DFT results

When AlY2Sc (space group P4/mmm, #123) is calculated with r2SCAN, the ρ0λ within the basal plane is 17.21 10⁻¹⁶ Ω m² and the c-axis resistivity scaling figure of merit (ρ0λ) is 15.67 10⁻¹⁶ Ω m². We ran WC on KRbGa2F6 (space group P1, #1) and found that its theoretical bandgap is 4.9 eV. When ReFePt (space group P3m1, #156) is calculated with HLE17 (remark: not the ground state), the density of states within about 0.2 eV of the Fermi energy is 1.054 states/eV per atom, the mean carrier speed at the Fermi energy is 3.677 10⁵ m/s, the DOS spin polarization near EF is -16.96 % and the maximum local spin moment is 2.736 Bohr magnetons. We ran PBEsol+SOC on PtAg3 (space group P4/mmm) and found that its density of states within about 0.2 eV of the Fermi energy is 0.470 states/eV per atom and its mean carrier speed at the Fermi energy is 6.516 10⁵ m/s. We ran optB88-vdW on KYSe2 (space group P-3m1, #164) and found that its theoretical minimum direct band gap is 2.430 eV. When Li5Cd4 (space group P-3m1, #164) (fixed Li5In4 cell) is calculated with r2SCAN, the e-ph resistivity at 300 K (I ∥ ab) is 12.26 uOhm cm, the phonon-induced electrical resistivity in the c direction at 300 K is 19.11 uOhm cm, the λep is 0.497 and the mean free path of electrons at 300 K is 8.884 nm. When trigonal BaSi2 (space group P-3m1) is calculated with PBEsol, the Debye temperature from elastic constants is 342.0 K. Experiment gives BaSi2 (Pnma) a Debye temperature of 260 K. We ran vdW-DF3-opt2 on Cu3VS3Se (space group R3m, #160) (uniaxial [11-20] strain of -0.75%) and found that its volume is 19 Å3/atom.